Compound & Space group & Functional & Result \\
\hline
BaCaAgIO$_{6}$ & Pc & the study of doping limits (r2SCAN, against HSE06's band edges) & p-type doping limit above the VBM 1.07 eV \\
Be3MoN4 & Pmn21 & the study of doping limits (r2SCAN, against HSE06's band edges) & p-type doping limit above the VBM 1.22 eV; E$_{CBM}$ − E$_{pin}$ for n-type doping 0.03 eV; higher of the two doping limits, each measured into the gap from its band edge 1.22 eV \\
K$_{2}$ZnSi & Cmcm & the study of doping limits (r2SCAN, against HSE06's band edges) & p-type doping limit above the VBM -0.41 eV; E$_{CBM}$ − E$_{pin}$ for n-type doping -0.41 eV \\
CsYO$_{2}$ & P6$_{3}$/mmc & the study of doping limits (r2SCAN, against HSE06's band edges) & p-type doping limit above the VBM 0.51 eV; E$_{CBM}$ − E$_{pin}$ for n-type doping 0.99 eV \\
Cu$_{2}$SiTe$_{3}$ & Cc & the study of doping limits (r2SCAN+rVV10, against HSE06's band edges) & p-type doping limit above the VBM -0.72 eV; E$_{CBM}$ − E$_{pin}$ for n-type doping 0.64 eV \\
Ba2CdAs2 & Pnma & the study of doping limits (r2SCAN, against HSE06's band edges) & p-type doping limit above the VBM -0.44 eV; E$_{CBM}$ − E$_{pin}$ for n-type doping -0.37 eV \\
KTlInAlTe4 & P4/nbm & the study of doping limits (r2SCAN+rVV10, against HSE06's band edges) & p-type doping limit above the VBM -0.21 eV; E$_{CBM}$ − E$_{pin}$ for n-type doping -0.27 eV \\
GeF4 & Cmce & the study of doping limits (r2SCAN+rVV10, against HSE06's band edges) & p-type doping limit above the VBM 0.33 eV \\
ordered Cd$_{0.5}$Zn$_{0.5}$S & Pna2$_{1}$ & the study of doping limits (r2SCAN+rVV10, against HSE06's band edges) & p-type doping limit above the VBM -0.26 eV; E$_{CBM}$ − E$_{pin}$ for n-type doping -0.27 eV; higher of the two doping limits, each measured into the gap from its band edge -0.26 eV \\
Na$_{2}$MgSnS$_{4}$ & P2/m & the study of doping limits (r2SCAN+rVV10, against HSE06's band edges) & p-type doping limit above the VBM 0.82 eV; E$_{CBM}$ − E$_{pin}$ for n-type doping -0.53 eV; minimum of the electron and hole doping limits -0.53 eV \\
GeO2 & Pbcn & the study of doping limits (r2SCAN, against HSE06's band edges) & p-type doping limit above the VBM 1.07 eV; E$_{CBM}$ − E$_{pin}$ for n-type doping -1.18 eV \\
BaMgPF & P4/nmm & the study of doping limits (r2SCAN, against HSE06's band edges) & p-type doping limit above the VBM 0.45 eV; E$_{CBM}$ − E$_{pin}$ for n-type doping -0.29 eV; higher of the two doping limits, each measured into the gap from its band edge 0.45 eV \\
Mg$_{4}$TeSe$_{2}$S & Pmm2 & the study of doping limits (r2SCAN+rVV10, against HSE06's band edges) & p-type doping limit above the VBM -0.27 eV; E$_{CBM}$ − E$_{pin}$ for n-type doping -0.41 eV; higher of the two doping limits, each measured into the gap from its band edge -0.27 eV \\
KZnGaP$_{2}$ & I-4m2 & the study of doping limits (r2SCAN, against HSE06's band edges) & p-type doping limit above the VBM 0.04 eV; E$_{CBM}$ − E$_{pin}$ for n-type doping 0.07 eV \\
CaMgS$_{2}$ & R-3m & the study of doping limits (r2SCAN+rVV10, against HSE06's band edges) & p-type doping limit above the VBM -0.24 eV; E$_{CBM}$ − E$_{pin}$ for n-type doping 0.15 eV \\
KAl$_{5}$Sb$_{4}$Te$_{2}$ & I-4m2 & the study of doping limits (r2SCAN+rVV10, against HSE06's band edges) & p-type doping limit above the VBM -0.06 eV; E$_{CBM}$ − E$_{pin}$ for n-type doping 0.13 eV; minimum of the electron and hole doping limits -0.06 eV \\